crystal  symmetry  case  theory  remark  Eem^vert (h⁺ capture, initial q = +4) [eV]  vertical hole photoionization energy of the defect in charge state +5 [eV]
monoclinic hafnium dioxide  P2_1/c  P_O, O site type: 4 × Hf at mean 2.20 Å, spin polarization 0 μB at q = +5 and 1 μB at q = +4, metastable minimum used for q = +5  HSE06  it has rearranged away from the named sites; one charge is never the lowest (negative U); an unsure charge correction; the host also self-traps holes; such energies were too low in their lab check  0.11  4.59